Calculations on an Ag_{Ru} center in Tb-Ru-Ga compound TbRuGa3 [Pm-3m] (1 out of 6) with HSE06 (remark: doubtful) yield a net spin moment of the cell of 36.54 μB. With PBEsol, we obtain for the (11-20) surface of Ti4SiC2S [P-6m2] (7.7 Å film) a density of states within about 0.2 eV of the Fermi level of 0.509 states/eV per atom. With r2SCAN, we obtain for a neutral V_{Mn} center in ilmenite-type sodium manganese trichloride (calculated in a cell of 30 atoms) a computed widest gap near the Fermi level of 1.411 eV and a computed gap between filled and empty levels of 0.493 eV. Calculations on the (101) surface of Cu2ZnBr4 [I-42m] (14.9 Å film) with HSE06 yield a mean distance to the nearest neighbour of 2.420 Å, a distance between the film's outermost nuclei of 14.15 Å and a shortest distance between two atoms of 2.364 Å. With PBEsol, we obtain for the (0001) surface of Mg-Pd-Au compound Mg4PdAu2 [R-3m] (21.9 Å thick film) a work function of 3.47 eV. With PBEsol, we obtain for a neutral Pd_{Y} center in Y2PdGe2 (yttrium palladium germanide) [P4/mbm] (30-atom supercell, elemental reference states) a formation energy of 1.85 eV. Calculations on the Sc-Zn-Sn compound ScZnSn [Pnma] with PET-MAD-S 1.6 (machine-learned potential) yield a formation energy of -0.49 eV per atom. With PBEsol, we obtain for ScTaN2 (scandium tantalum nitride) [P6_3/mmc] a lattice constant a of 3.048 Å and a lattice constant c of 10.52 Å. Experiment gives ScTaN2 (P63/mmc) a = 3.053, c = 10.569 Å (ScMN2-type (inverse MAX phase), powder X-ray diffraction). With r2SCAN, we obtain for a slab model of the (001) surface of Hf-Ta compound Hf2Ta3 (~9 Å thick ({433} of the parent cubic lattice), outermost Hf replaced by Sc) a work function of 3.22 eV. Calculations on the (110) surface of Ta-Au-Al compound Ta2AuAl [P4/mmm] (6.0 Å thick film) with LDA (remark: doubtful: it includes the strain energy of another functional's geometry) yield a surface energy of 2.55 J/m². With OFR2, we obtain for Mg3PdCu [Cmcm] a density of states within about 0.4 eV of the Fermi level of 0.332 states/eV per atom. With r2SCAN, we obtain for the (100) surface of Ca-Ag compound Ca3Ag2 [P4/mbm] (8.0 Å thick film) a surface energy of 0.70 J/m². Calculations on the (100) surface of Ca-Ga-Al compound CaGa3Al [I4mm] (13.0 Å thick film) with r2SCAN yield a mean distance to the nearest neighbour of 2.700 Å, a distance between the film's outermost nuclei of 11.14 Å and a shortest distance between two atoms of 2.473 Å. Calculations on a Pb_{In} center in InAl5P3Sb3 [P3m1] (1 out of 4) with PBEsol (remark: doubtful) yield a substitution energy of 0.64 eV. With HSE06, we obtain for the (110) surface of Mg2PtSn [P4/mmm] (4.4 Å film) a computed band gap of 0.00 eV. Calculations on the Hf-Zn-Ga compound HfZn3Ga3 [R-3m] with r2SCAN yield a lattice constant a of 5.498 Å and a lattice constant c of 14.20 Å.